Computed values

Cs2Mg2W3O12 in P213 by HSE06 -> magnetic moment per atom 0.0 μB per atom
Ca₂Bi₂Te₅ in P-3m1 by r2SCAN+rVV10 -> incompressibility 32 GPa
NiTeO4 in P21/c, (10-1) surface by r2SCAN+U -> H adsorption energy at an anion site -1.21 eV
Ag₇CuCr₈Zr₈S₃₂ in Fmm2 by r2SCAN -> magnetic moment per atom 0.0 μB per atom
TlAlSiO₄ in P2₁/c by HSE06 -> computed electronic band gap 4.8 eV
Sc₆As₂S in C2/m by r2SCAN+rVV10 -> incompressibility 85 GPa
ZrAuAl in Pnma by r2SCAN -> enthalpy of formation -0.7 eV/atom
Ca2Cu2Ag in Cmmm by r2SCAN -> V/N 22 Å3/atom